First-principles data

## CdCrF₆ (No. 148)
DFT-r2SCAN results
ΔE_f: -2.66 eV per atom

## In2SnGeGa2Te6 (Amm2)
rMS-RPBEl results
remark: doubtful: it includes the strain energy of another functional's geometry
ΔE_f: -0.18 eV per atom

## CoRh (No. 164)
DFT-r2SCAN results
ΔE_f: 0.04 eV per atom

## InAu₃O₆ (No. 2)
DFT-r2SCAN results
remark: doubtful: two programs disagree under PBEsol
ΔE_f: -0.63 eV per atom

## TiAsSe4 (P2/m)
HSE06+D3(BJ) results
remark: doubtful: it includes the strain energy of another functional's geometry
ΔE_f: -0.60 eV per atom

## La₄PTe₂S (No. 10)
DFT-r2SCAN results
ΔE_f: -2.04 eV per atom

## Pt₂Cu₃ (No. 139)
mBEEF results
ΔE_f: -0.14 eV per atom

## IrOBr (Pmmn)
DFT (LDA) results
remark: doubtful: it includes the strain energy of another functional's geometry
ΔE_f: -0.52 eV per atom

## WRe4Al (F-43m)
MACE-MPA-0 (machine-learned potential) results
ΔE_f: 0.25 eV per atom

## Hf3B2 (P4/mbm)
DFT-r2SCAN results
ΔE_f: -0.48 eV per atom

## Be8HfTa3 (Fmmm)
DFT-HSE06 results
remark: doubtful: it includes the strain energy of another functional's geometry
ΔE_f: -0.24 eV per atom

## Mg₂LaNi (No. 63)
PET-OMat-S (machine-learned potential) results
ΔE_f: -0.25 eV per atom

## KVSe₂ (No. 194)
DFT-r2SCAN results
ΔE_f: -0.97 eV per atom

## SnBiTe3 (P-31m)
DFT (LDA) results
remark: doubtful: it includes the strain energy of another functional's geometry
ΔE_f: -0.11 eV per atom

## P₄Te₃ (No. 166)
DFT-HSE06 results
remark: doubtful: it includes the strain energy of another functional's geometry
ΔE_f: 0.32 eV per atom

## Cr₂WCo₅ (No. 65)
AM05 results
ΔE_f: 0.06 eV per atom

## Ti₃TeSe (No. 63)
r2SCAN+D3(BJ) results
ΔE_f: -0.84 eV per atom

## KF₅ (No. 141)
DFT-PBEsol results
ΔE_f: -0.96 eV per atom

## Ga5P4As (R-3m)
DFT-HSE06 results
remark: doubtful: it includes the strain energy of another functional's geometry
ΔE_f: -0.02 eV per atom

## In₄GaAs₅ (No. 166)
DFT-PBEsol results
ΔE_f: -0.05 eV per atom

## NbRh2 (I4/mmm)
DFT-HSE06 results
ΔE_f: -0.41 eV per atom

## Li₂SrPH (No. 63)
DFT-r2SCAN results
ΔE_f: -0.88 eV per atom

## TaSn₃S₈ (No. 164)
HSE06+D3(BJ) results
remark: doubtful: it includes the strain energy of another functional's geometry
ΔE_f: -0.71 eV per atom

## MgZnGa (No. 107)
RPA@r2SCAN results
remark: doubtful: it includes the strain energy of another functional's geometry
ΔE_f: -0.01 eV per atom

## Co₂PtAl₄ (No. 166)
DFT-HSE06 results
ΔE_f: -0.56 eV per atom

## BaMgCdGa₂ (No. 22)
PET-OMat-S (machine-learned potential) results
ΔE_f: -0.35 eV per atom

## In3Sc2P5 (R-3m)
vdW-DF3-opt1 results
remark: doubtful: it includes the strain energy of another functional's geometry
ΔE_f: -0.54 eV per atom

## Hf₄Ru₃Co (No. 47)
DFT-r2SCAN results
remark: doubtful: it includes the strain energy of another functional's geometry
ΔE_f: -0.76 eV per atom

## AlHBrI (P-3m1)
MS-B86bl results
remark: doubtful: it includes the strain energy of another functional's geometry
ΔE_f: -0.04 eV per atom

## Cd₂SnZnO₄ (No. 44)
DFT-PBEsol results
ΔE_f: -0.99 eV per atom

## ScVFe₂C (No. 123)
DFT (LDA) results
ΔE_f: -0.22 eV per atom

## MgZn₃S₂TeSe (No. 6)
PET-OMat-S (machine-learned potential) results
ΔE_f: -0.79 eV per atom